Computed values

With SevenNet-0 (machine-learned potential), we obtain for BaSr3O8 (Pmm2) a G_VRH of 16.93 GPa, an E_VRH of 45.98 GPa, a frequency of the highest optical mode at Γ in the computed cell of 836.1 1/cm, a Voigt-Reuss-Hill Poisson ratio ν_VRH of 0.358, a speed of sound (longitudinal, polycrystalline) of 4.469 km/s and an aggregate shear-wave velocity VS of 2.102 km/s.
Calculations on the (100) surface of Y2InSn2 (P4/mbm) (11.6 Å film) with PBEsol yield an electron work function of 3.4 eV.
Calculations on SrHfO3 (Cmcm) with r2SCAN yield an a-axis lattice constant of 8.130 Å, a cell length b of 8.224 Å and a c of 8.184 Å.
Calculations on Cu2Mn2Ga2Se5S (P1) with PBEsol (remark: not the ground state) yield a V/N of 22 A^3/atom.
With r²SCAN+rVV10, we obtain for Sb incorporated on the P sublattice in In4NPAs2 (Pmm2, #25) (1 in every 4 substituted) (remark: doubtful: it includes the strain energy of another functional's geometry) an energy of substitution of 0.5 eV.
Calculations on a neutral vacant Rh site in CaRh3Ga2 (P6/mmm, #191) (36-atom host supercell) with r2SCAN yield a DOS within ~0.4 eV of EF of 0.518 states/eV per atom.
With TASK, we obtain for a Rb2ReI6(111) slab (Fm-3m, #225) (t_film = 6.5 Å) (remark: not the ground state) a magnetization M of 0.3 Bohr magnetons per atom.
With HSE06, we obtain for the neutral Ti self-interstitial in ScTi3 (P63/mmc, #194) (24-atom host supercell) a DOS within ~0.4 eV of EF of 0.750 states/eV per atom.
Calculations on P incorporated on the Se sublattice (site 2 of 2) in MgZnSe2 (Pmc21, #26) (1 in every 16 substituted) with r2SCAN yield an a-axis lattice constant of 4.046 Å, a cell length b of 7.171 Å, a c of 6.732 Å, a ⟨d⟩ from the doped site to its 4 NNs of 2.458 Å and a volume change per atom of -0.426 %.
Calculations on Tl3InSc4O8 (Pm, #6) with SevenNet-l3i5+D3(BJ) (machine-learned potential) yield a K0 of 47 GPa.
Calculations on a neutral Ta vacancy in MgTaPd6 (P4/mmm) (32-atom cell) with r2SCAN yield a DOS within ~0.4 eV of EF of 0.738 states/eV per atom.
With rev-vdW-DF2, we obtain for a neutral vacant I site in La2PbI2 (P-3m1, #164) (relative to the pure elements, supercell of 35 atoms) (remark: doubtful: it includes the strain energy of another functional's geometry) a defect formation enthalpy ΔHf of 3.4 eV.
Calculations on a pyrite-type lead(IV) oxide(110) slab (t_film = 3.8 Å) with HSE06 yield an ionisation energy of 8.3 eV.
With HSE06, we obtain for O incorporated on the N sublattice (site 2 of 3) in SrZnC2N4 (P21/m, #11) (1 in every 16 substituted) a calculated largest eigenvalue gap in the neighborhood of the Fermi level of 2.228 eV, a calculated electronic gap between occupied and empty levels of 2.228 eV, a total spin magnetic moment of the cell of 1 μB and a largest local magnetic moment (spin contribution) of 0.203 μB.
With PET-MAD-S 1.6 (machine-learned potential), we obtain for Sc4ZrN4 (I4/m, #87) a V/N of 13 A^3/atom.
Calculations on a Mn4GeS8(001) slab (F-43m, #216) (t_film = 13.9 Å) with r2SCAN yield a DOS within ~0.2 eV of EF of 0.405 states/eV per atom, a spin polarization around the Fermi energy of 81.01 % and a largest local magnetic moment (spin contribution) of 3.893 μB.
Calculations on a neutral Ru-on-Y antisite defect (14-fold site) in Y4RuPt3 (P4/mmm, #123) (32-atom host supercell) with r2SCAN yield a DOS within ~0.4 eV of EF of 0.609 states/eV per atom.
With HSE06, we obtain for the neutral Co self-interstitial in Co9B2Ge4 (I-42m, #121) (30-atom host supercell) a DOS within ~0.4 eV of EF of 0.183 states/eV per atom, a spin polarization around the Fermi energy of 13.98 %, a total spin magnetic moment of the cell of 19.01 μB and a largest local magnetic moment (spin contribution) of 1.495 μB.
With optB88-vdW, we obtain for Ta incorporated on the Zr sublattice in ZrZn3 (Pm-3m, #221) (1 in every 8 substituted) a DOS within ~0.4 eV of EF of 0.625 states/eV per atom.
With LDA, we obtain for a neutral Hf-on-V antisite in Hf2VS4Se2 (P-3m1) (36-atom cell) a DOS within ~0.4 eV of EF of 0.264 states/eV per atom, a spin polarization around the Fermi energy of 60.26 %, a total spin magnetic moment of the cell of 3.108 μB and a largest local magnetic moment (spin contribution) of 1.128 μB.
With r2SCAN, we obtain for N incorporated on the Se sublattice (6-fold site) in Ti3Se4 (P63/m, #176) (6.25% N doping) an a-axis lattice constant of 9.785 Å, a c of 3.526 Å, a ⟨d⟩ from the doped site to its 6 NNs of 2.263 Å and a volume change per atom of -3.646 %.
With LDA, we obtain for a neutral Cu-on-Sn antisite defect in Ni2CuSn (P4/mmm, #123) (relative to the pure elements, supercell of 32 atoms) (remark: doubtful: it includes the strain energy of another functional's geometry) a defect formation enthalpy ΔHf of 1.0 eV.
Calculations on HfZr3Ta2W2Si4 (Pm) with MACE-MPA-0 (machine-learned potential) yield a V/N of 17 A^3/atom.
Calculations on a neutral Ta vacancy (site 1 of 3) in Ta5W3 (P4/mmm) (32-atom cell, Ta-rich) with HSE06 (remark: doubtful: it includes the strain energy of another functional's geometry) yield a defect formation enthalpy ΔHf of 5.8 eV.
Calculations on the (001) surface of MnIr4 (I4/m) (3.8 Å film) with BLYP (remark: not the ground state; doubtful) yield a DOS within ~0.2 eV of EF of 1.559 states/eV per atom and a spin polarization around the Fermi energy of -4.79 %.
With HISS+SOC, we obtain for a TaNb2(001) slab (I4/mmm, #139) (t_film = 14.8 Å) (remark: doubtful: it includes the strain energy of another functional's geometry) a surface energy of 2.5 J/m^2.
Calculations on a neutral Cd-on-Zn antisite in Cd2HgZnTe4 (Pmm2) (32-atom cell, from the pure elements) with r2SCAN yield a defect formation enthalpy ΔHf of 0.0 eV.
Calculations on Te incorporated on the As sublattice in Ga4P2AsSb (P2221, #17) (1 in every 4 substituted) with LDA (remark: doubtful: it includes the strain energy of another functional's geometry) yield an energy of substitution of 0.9 eV.
Calculations on MgY2Zn2Cd2 (C2/m, #12) with r2SCAN yield an aggregate shear-wave velocity VS of 2.163 km/s and a Debye temperature from elastic wave velocities of 256.8 K.
Calculations on Cr12PdRh3 (Fm-3, #202) with MS1 yield a V/N of 12 A^3/atom.
With HSE06, we obtain for a MnFe6Al5(010) slab (Cmmm, #65) (t_film = 6.0 Å) (remark: doubtful: it includes the strain energy of another functional's geometry) a surface energy of 1.3 J/m^2.
With r2SCAN, we obtain for the (100) surface of Fe2Co5Si (Pbam) (12.0 Å film) a DOS within ~0.2 eV of EF of 0.577 states/eV per atom, a spin polarization around the Fermi energy of -41.16 % and a largest local magnetic moment (spin contribution) of 3.219 μB.